formula & space group & case & theory & surface energy [J/m2] \\
\hline
AgInSn3 & C2/m & (001) surface, 17.4 Å film & SevenNet-0 (machine-learned potential) & 0.34 \\